LAK on r2SCAN geometries predicts that an In atom (neighbours O at 2.10, 2.10, 2.12 and 2.13 Å; nearest metal Zn at 2.77 Å; 2.32 Å from the defect) with the most spin in its sphere at an O vacancy holding one H (charge 0; as H on metal; the missing O was bonded to 2 In and 1 Zn; nearest metals Zn at 1.8 Å, In at 2.2 Å, In at 2.3 Å, Zn at 2.9 Å and Ga at 3.5 Å) in amorphous In-Ga-Zn oxide (In:Ga:Zn = 2:1:2) (remark: not checked against measurements; a learned potential made the glass; it may ionize in a larger cell; the isotropic part lacks core polarization; this form is never the stable one in HSE06) has an isotropic hyperfine interaction with the indium-115 nucleus of 2239 MHz, a principal ¹¹⁵In hyperfine coupling constant of least magnitude of 2166 MHz, an A$_{mid}$(¹¹⁵In) (hyperfine principal value of intermediate magnitude) of 2171 MHz and a ¹¹⁵In A-tensor principal value (largest by absolute value) of 2381 MHz.